First-principles data

According to BEEF-vdW, on RPBE's structures, Ag1 Cd7 Mg8 Te16 (100) (P1) (slab: large) has an E_ads(Cl) from BEEF-vdW of -0.56 eV.